DFT results

Q: What does RPBE give for B at the coincidence-site interface joining Ru(0001) to TiN(001) (one solute atom per 1.01 nm², matched at 16:11 surface cells, rotated by 4.3°, TiN strained by 3.1% and -0.2%) (remark: not checked against measurements; an idealized interface, with no sites tried inside the TiN)?
A: The energy change on moving the solute from an interstitial site in bulk Ru to the most stable segregation site is -1.49 eV.